{"compound": "NaSr3NbO6(10-10) slab", "space_group": "R-3c", "method": "DFT-r2SCAN", "surface formation energy [J/m2]": 1.13}
{"compound": "BaBS3", "space_group": "P1", "method": "G0W0 with spin-orbit coupling", "calculated energy gap [eV]": 3.34}